## product complex for the gas-phase ligand-exchange reaction MoCl₅ + Al(C₂H₅)₃ → Mo(C₂H₅)Cl₄ + Al(C₂H₅)₂Cl, doublet
ωB97X-D3(BJ) results
S − S(separated reactants) at 298 K and 1 bar: -198.8 J/(mol K)
length of the extra molybdenum-hydrogen bond connecting the two reaction partners: 2.25 Å
Mayer bond order (MBO) of the additional Mo–H bond linking the reactants: 0.15
length of the extra chlorine-aluminum bond connecting the two reaction partners: 2.31 Å
Mayer bond order (MBO) of the additional Cl–Al bond linking the reactants: 0.57
total Hirshfeld charge of the reactant 1 fragment: -0.02 e

## an intermediate of the gas-phase ligand exchange Co(tmeda)Cl2 + AlH(CH3)2 → CoH(tmeda)Cl + Al(CH3)2Cl, quartet, with both the old and the new bonds; tmeda: tetramethylethylenediamine
ωB97X-D3(BJ) results
S − S(separated reactants) at 298 K and 1 bar: -183.2 J/(mol K)
length of the extra cobalt-aluminum bond connecting the two reaction partners: 2.80 Å
Mayer bond order (MBO) of the additional Co–Al bond linking the reactants: 0.21
total Hirshfeld charge of the reactant 1 fragment: 0.15 e
total spin population on the atoms of the first reactant: 2.93

## the reactant complex of the gas-phase ligand exchange SnCl2 + AlH(CH3)2 → SnHCl + Al(CH3)2Cl, singlet
ωB97X-D3(BJ) results
S − S(separated reactants) at 298 K and 1 bar: -174.6 J/(mol K)
length of the extra tin-carbon bond connecting the two reaction partners: 2.47 Å
Mayer bond order (MBO) of the additional Sn–C bond linking the reactants: 0.53
total Hirshfeld charge of the reactant 1 fragment: 0.03 e

## reactant complex (RC) of the protolysis Al(CH₃)₂F(g) + HF(g) → Al(CH₃)F₂(g) + CH₄(g), singlet
ωB97X-D3(BJ) results
S − S(separated reactants) at 298 K and 1 bar: -135.5 J/(mol K)
total Hirshfeld charge of the reactant 1 fragment: -0.12 e

## product complex for the gas-phase ligand-exchange reaction NbH₂F₃ + AlH₃ → NbH₃F₂ + AlH₂F, singlet
ωB97X-D3(BJ) results
S − S(separated reactants) at 298 K and 1 bar: -141.4 J/(mol K)
length of the extra fluorine-aluminum bond connecting the two reaction partners: 1.86 Å
Mayer bond order (MBO) of the additional F–Al bond linking the reactants: 0.53
total Hirshfeld charge of the reactant 1 fragment: -0.05 e

## pre-reactive complex of the abstraction Ti(CH₃)Cl₃ + H → Ti(CH₂)Cl₃ + H₂ in the gas phase, doublet
ωB97X-D3(BJ) results
S − S(separated reactants) at 298 K and 1 bar: -56.3 J/(mol K)
total Hirshfeld charge of the reactant 1 fragment: -0.02 e
total spin population on the atoms of the first reactant: 0.03

## reactant complex for gas-phase abstraction from Ta(CH₃O)₅ by NH₂ to give Ta(CH₃O)₄(HCHO) and NH₃, doublet
ωB97X-D3(BJ) results
S − S(separated reactants) at 298 K and 1 bar: -146.6 J/(mol K)
length of the extra tantalum-nitrogen bond connecting the two reaction partners: 2.27 Å
Mayer bond order (MBO) of the additional Ta–N bond linking the reactants: 0.46
length of the extra oxygen-nitrogen bond connecting the two reaction partners: 2.34 Å
Mayer bond order (MBO) of the additional O–N bond linking the reactants: 0.20
total Hirshfeld charge of the reactant 1 fragment: -0.11 e

## reactant complex (RC) of the protolysis Zn(C₂H₅)(NH₂)(g) + NH₃(g) → Zn(NH₂)₂(g) + C₂H₆(g), singlet
ωB97X-D3(BJ) results
S − S(separated reactants) at 298 K and 1 bar: -134.6 J/(mol K)
total Hirshfeld charge of the reactant 1 fragment: -0.19 e

## reactant complex of the gas-phase protolysis Co(acac)2 + CH3OH → Co(CH3O)(acac) + Hacac, quartet; Hacac: acetylacetone (enol), acac: acetylacetonate
ωB97X-D3(BJ) results
S − S(separated reactants) at 298 K and 1 bar: -144.5 J/(mol K)
total Hirshfeld charge of the reactant 1 fragment: -0.06 e
total spin population on the atoms of the first reactant: 2.98

## complex between the products Ni(CH₂CHCH₂)Br and CH₃CHCH₂ of the gas-phase Ni(CH₂CHCH₂)₂ + HBr protolysis, singlet
ωB97X-D3(BJ) results
S − S(separated reactants) at 298 K and 1 bar: -121.3 J/(mol K)
total Hirshfeld charge of the reactant 1 fragment: 0.27 e

## reactant complex of the gas-phase reaction HfCpCl3 + Si(OH)(OSiH3)3 → Hf(OH)Cl3 + Si(OSiH3)3(cyclo[CHCHCHCHCH]), singlet; second reactant: a molecular model of a lone silanol; surface modeled: silica
ωB97X-D3(BJ) results
S − S(separated reactants) at 298 K and 1 bar: -228.7 J/(mol K)
total Hirshfeld charge of the reactant 1 fragment: -0.06 e

## reactant complex of the gas-phase protolysis Sc(N(CH3)2)3 + HI → Sc(N(CH3)2)2I + HN(CH3)2, singlet
ωB97X-D3(BJ) results
S − S(separated reactants) at 298 K and 1 bar: -130.4 J/(mol K)
total Hirshfeld charge of the reactant 1 fragment: -0.22 e

## the reactant complex of the gas-phase abstraction Al(C2H5)3 + O → Al(CH3CH)(C2H5)2 + OH, triplet
ωB97X-D3(BJ) results
S − S(separated reactants) at 298 K and 1 bar: -105.1 J/(mol K)
length of the extra aluminum-oxygen bond connecting the two reaction partners: 1.76 Å
Mayer bond order (MBO) of the additional Al–O bond linking the reactants: 1.08
total Hirshfeld charge of the reactant 1 fragment: 0.31 e
total spin population on the atoms of the first reactant: 1.05

## the reactant complex of the gas-phase oxidative addition Rh(acac)(CO) + H2S → RhH(acac)(SH)(CO), singlet; acac: acetylacetonate
ωB97X-D3(BJ) results
S − S(separated reactants) at 298 K and 1 bar: -148.2 J/(mol K)
total Hirshfeld charge of the reactant 1 fragment: -0.20 e

## initial complex formed between SiHCl₃ and GeH₂ in the gas phase en route to the insertion product GeH₂ClSiHCl₂, singlet
ωB97X-D3(BJ) results
S − S(separated reactants) at 298 K and 1 bar: -130.5 J/(mol K)
total Hirshfeld charge of the reactant 1 fragment: 0.13 e

## reactant complex of the gas-phase abstraction MoH2(EtCp)2 + NH2 → MoH(EtCp)2 + NH3, doublet
ωB97X-D3(BJ) results
S − S(separated reactants) at 298 K and 1 bar: -110.3 J/(mol K)
total Hirshfeld charge of the reactant 1 fragment: 0.04 e
total spin population on the atoms of the first reactant: 0.01

## product complex for the gas-phase ligand-exchange reaction Mo(CH₃)Cl₃ + Al(CH₃)₃ → Mo(CH₃)₂Cl₂ + Al(CH₃)₂Cl, triplet
ωB97X-D3(BJ) results
S − S(separated reactants) at 298 K and 1 bar: -176.2 J/(mol K)
length of the extra chlorine-aluminum bond connecting the two reaction partners: 2.33 Å
Mayer bond order (MBO) of the additional Cl–Al bond linking the reactants: 0.53
total Hirshfeld charge of the reactant 1 fragment: 0.03 e
total spin population on the atoms of the first reactant: 1.95

## the reactant complex of the gas-phase oxidative addition Cu(acac) + N2H4 → Cu(acac)(NH2)2, singlet; acac: acetylacetonate
ωB97X-D3(BJ) results
S − S(separated reactants) at 298 K and 1 bar: -150.5 J/(mol K)
total Hirshfeld charge of the reactant 1 fragment: -0.14 e

## intermediate local minimum on the gas-phase silylation path from In(CH₃)₃ + Si₂Cl₆ to In(SiCl₃)(CH₃)₂ + SiCl₃CH₃, singlet, whose only reacting bonds are the old Si-Si and the new Si-C
ωB97X-D3(BJ) results
S − S(separated reactants) at 298 K and 1 bar: -191.5 J/(mol K)
length of the extra indium-chlorine bond connecting the two reaction partners: 2.57 Å
Mayer bond order (MBO) of the additional In–Cl bond linking the reactants: 0.47
total Hirshfeld charge of the reactant 1 fragment: 0.37 e

## pre-reactive complex of the abstraction Ti(CH₃)Cl₃ + Cl → Ti(CH₂)Cl₃ + HCl in the gas phase, doublet
ωB97X-D3(BJ) results
S − S(separated reactants) at 298 K and 1 bar: -106.0 J/(mol K)
length of the extra titanium-chlorine bond connecting the two reaction partners: 2.37 Å
Mayer bond order (MBO) of the additional Ti–Cl bond linking the reactants: 0.64
Cl-Cl bond length for the extra bond linking the two reactants: 2.52 Å
additional inter-reactant Cl–Cl bond order (Mayer): 0.47
total Hirshfeld charge of the reactant 1 fragment: 0.02 e

## complex between the products Ta(CH₃O)₂(OH)₃ and CH₃OH of the gas-phase Ta(CH₃O)₃(OH)₂ + H₂O protolysis, singlet
ωB97X-D3(BJ) results
S − S(separated reactants) at 298 K and 1 bar: -154.1 J/(mol K)
total Hirshfeld charge of the reactant 1 fragment: 0.06 e

## reactant complex (RC) for the ligand-exchange reaction MoHCl₄ + BH₃ → MoH₂Cl₃ + BH₂Cl in the gas phase, doublet
ωB97X-D3(BJ) (ωB97X-V for some structures) results
S − S(separated reactants) at 298 K and 1 bar: -160.3 J/(mol K)

## the reactant complex of the gas-phase ligand exchange ScCp2Cl + SiH3N(CH3)2 → Sc(N(CH3)2)Cp2 + SiH3Cl, singlet
ωB97X-D3(BJ) results
S − S(separated reactants) at 298 K and 1 bar: -222.1 J/(mol K)
total Hirshfeld charge of the reactant 1 fragment: -0.16 e

## the product complex of the gas-phase protolysis Sb(N(CH3)2)3 + HCOOH → Sb(N(CH3)2)2(HCOO) + HN(CH3)2, singlet
ωB97X-D3(BJ) results
S − S(separated reactants) at 298 K and 1 bar: -152.3 J/(mol K)
total Hirshfeld charge of the reactant 1 fragment: 0.18 e